First-principles data

Zr transport along the (10-11)/[1-210] symmetric tilt grain boundary in hexagonal close-packed Ru by DFT (PBEsol) (remark: the same calculation in r2SCAN missed its lab check) => energy of the substitutional Zr above the most stable state of Zr there 0.00 eV, energy of the pair of substitutional Zr and a vacancy on Ru sites above the most stable state of Zr there 1.75 eV